First-principles data

DFT-r2SCAN predicts that amorphous Ga₂O₃ with one added In atom (charge +1 e, most stable site in each amorphous cell, cell-averaged) (remark: this method missed its lab check; a learned potential made the glass; charge or spin leaves the guest in some cells) has a d_min(In–X), X = any neighbouring atom of 2.14 angstrom.